gaseous Rh(acac)(C4H6)⁻, doublet, anion of: (acetylacetonato)(butadiene)rhodium by ωB97X-D3(BJ) => net atomic charge of rhodium in the Hirshfeld scheme 0.24 e, sum of Hirshfeld atomic charges over the acetylacetonate ligand -0.57 e, Hirshfeld charge on the butadiene ligand -0.67 e, Rh Hirshfeld spin population 0.70, Hirshfeld spin population on the acetylacetonato ligand 0.04, Hirshfeld spin population on the butadiene ligand 0.26
gaseous Rh(EtCp)⁺, doublet, cation of: (ethylcyclopentadienyl)rhodium by ωB97X-D3(BJ) => net atomic charge of rhodium in the Hirshfeld scheme 0.54 e, Hirshfeld charge on the EtCp ligand 0.46 e, Rh Hirshfeld spin population 0.78, Hirshfeld spin population on the ethylcyclopentadienyl ligand 0.22
gaseous Rh(CO)(NH3)⁺, triplet, cation of: ammine(carbonyl)rhodium by ωB97X-D3(BJ) (remark: a ground state's spin is unsure) => net atomic charge of rhodium in the Hirshfeld scheme 0.56 e, Hirshfeld partial charge on the carbonyl (CO) ligand 0.12 e, net charge on the ammine ligand from Hirshfeld population analysis 0.32 e, Rh Hirshfeld spin population 1.94, Hirshfeld spin population on the carbonyl ligand 0.03, integrated Hirshfeld spin density on the NH₃ ligand 0.03
gaseous RhCl2(NH2), name: amidodichlororhodium by ωB97X-D3(BJ) (remark: a ground state's spin is unsure) => net atomic charge of rhodium in the Hirshfeld scheme 0.36 e, q_Hirshfeld per Cl atom -0.22 e, Hirshfeld charge on the NH2 ligand 0.08 e